Computed values

Ba2SrUO6 in P2_1/c by HSE06 hybrid DFT -> computed band gap 4.17 eV
FeAlSi in P4mm by r2SCAN meta-GGA -> largest atomic moment 0.83 μB, magnetisation 0.00 T, size of the spin polarisation at Fermi level 0.00 %, lead of parallel spins over the best other order -7 meV per magnetic atom
Ir2Be2Al in P4/mbm by r2SCAN meta-GGA -> computed band gap 0.00 eV
Na2Bi4O7 in C2/c by r2SCAN+rVV10 -> computed least direct gap 3.08 eV
Mo3B in Cmcm, (041) surface plane by r2SCAN meta-GGA -> surface energy 2.93 J/m²
alpha-scandium oxyhydroxide by phonons at Γ and the response to a field (r2SCAN) -> static permittivity, as AMSET was given it 11.8, polar phonon's effective energy 78 meV
Ba4Hf3O10 in I4/mmm by an optimally tuned hybrid with spin-orbit coupling -> computed band gap 5.87 eV
NaMg9Al3 in C2/m by r2SCAN meta-GGA -> volume 22.2 Å³ per atom
Mg2CdZn2Se5 in Imm2 by r2SCAN+rVV10 -> computed band gap 2.14 eV
Pb6S5 in C2/m by G0W0@HSE06 with spin-orbit coupling -> inversion energy by G0W0 (negative if inverted) -0.13 eV, margin of the class by G0W0 0.07 eV
cobalt metaphosphate in C2/c by r2SCAN+U -> density 3.36 g/cm³, energy above competing phases -37 meV/atom
Ba4Hf3TiO12 in Amm2 by HSE06 hybrid DFT -> net magnetic moment 0.00 μB per atom
KMgSb in P4/nmm, gap: G0W0, wavelength: 532, height: 106 by MPB, on r2SCAN with the gap of G0W0@r2SCAN -> least pitch of two waveguides at 532 nm 474 nm
GaS in R-3m by r2SCAN+rVV10 -> density 3.91 g/cm³, energy above competing phases 6 meV/atom, cohesive energy 3.82 eV/atom [lab value: GaS (P63/mmc): density = 3.86 g/cm³ (298 K)]
Bi3InTa4O16 in P1 by Meep, on r2SCAN with the gap of HSE06 -> efficiency of a flat lens's zone at 365 nm 85.9 %
I-copper(I) tetrathiomolybdate by an optimally tuned hybrid with spin-orbit coupling -> computed band gap 2.04 eV
Ag2CdSiTeSe3 in P1 by r2SCANh -> computed least direct gap 1.74 eV, computed band gap with spin-orbit coupling 1.64 eV, density 5.52 g/cm³, energy above competing phases 33 meV/atom
monoclinic Bi2Te3O8(TeO3) by r2SCAN+rVV10 -> net magnetic moment 0.00 μB per atom
La4ThBi5 in I4/m, (001) surface plane by r2SCAN+rVV10 -> surface energy 0.67 J/m²
CuAu-I GaAlAs2 by HSE06 hybrid DFT -> computed least direct gap 1.97 eV
YAlCO in R-3m by rev-vdW-DF2 -> volume 13.3 Å³ per atom
ZnInAsS in R3m by r2SCAN's bands fitted to HSE06's (with spin-orbit coupling) -> band gap of the bands used, in HSE06 with spin-orbit coupling 0.83 eV
Ba2ZnTeO6 in Fm-3m by r2SCAN, without spin-orbit coupling, averaged at 300 K, over all directions -> mean hole mass 2.21 mₑ
wurtzite-derived zinc silicon nitride by r2SCAN meta-GGA -> lattice thermal conductivity along a at 300 K by the Boltzmann equation in r2SCAN 50.73 W/(m K), lattice thermal conductivity along b at 300 K by the Boltzmann equation in r2SCAN 52.18 W/(m K), lattice thermal conductivity along c at 300 K by the Boltzmann equation in r2SCAN 60.24 W/(m K), free path beyond which half of the heat is carried at 300 K by the Boltzmann equation in r2SCAN 701.4 nm, mean lattice thermal conductivity with one isotope of each element at 300 K by the Boltzmann equation in r2SCAN 56.23 W/(m K), share of the heat-carrying phonons' scattering that is by four-phonon collisions at 300 K by the Boltzmann equation in r2SCAN 4.0 %